Calculated properties

interstitial H near the interface of SiO2 on relaxed Si0.25Ge0.75(001), 5.7 Å into the amorphous SiO2 from interface 2, bonded to 1 O at charge +1, bonded to 1 Si at charge -1 | HISS (remark: one site in one model; a metastable level in HSE06; the same calculation in HSE06 missed its lab check) | transition level above valence band of Si0.25Ge0.75 (+1/0): 0.93 eV